Simulation summary

When HfZrIr2W2 in Imm2 is calculated with HSE12s (remark: doubtful: the cell and its end members may not have kept one structure), the energy of mixing from HfZrW4 and HfZrIr4 in the F-43m structure is -88.55 meV/atom.